Computed values

1. La3Sn4Bi intermetallic (I4/mcm, #140): DFT (r2SCAN) unscreened Drude plasma energy 2.41 eV, lowest bare plasma energy over all polarisations 2.14 eV, lowest volume plasmon energy Ep 12.88 eV, solar absorptivity of the opaque material 45 %, luminous transmittance of a 10 nm thick film 21 %, width of the energy range where the principal components of Re ε differ in sign 0.00 eV
2. NaYCu2P2 (P-3m1): DFT (r2SCAN) unscreened Drude plasma energy 2.33 eV, lowest bare plasma energy over all polarisations 1.46 eV, lowest volume plasmon energy Ep 0.75 eV, energy width of the transparent range above the plasmon 0.52 eV, solar absorptivity of the opaque material 63 %, luminous transmittance of a 10 nm thick film 28 %